Gd2Mn2O7 (No. 74)
functional: r2SCAN+U
shear modulus μ: 111 GPa
elastic modulus: 281 GPa